DFT results

formula  symmetry  system  functional  remark  ω_max(Γ) [cm^-1]
La2CdTiO6  Fm-3m  -  DFT-PBEsol  without LO-TO splitting  829
SrSc2HfO6  Imm2  -  SevenNet-0 (machine-learned potential)  without LO-TO splitting  671
O1-NiO2  P-3m1  +0.5% biaxial strain in the (0001) plane  PBE+D3(BJ)  without LO-TO splitting  624
ZrAlB4  Pmmm  (001) in-plane biaxial strain of +2%  PET-MAD-S 1.6 (machine-learned potential)  without LO-TO splitting  890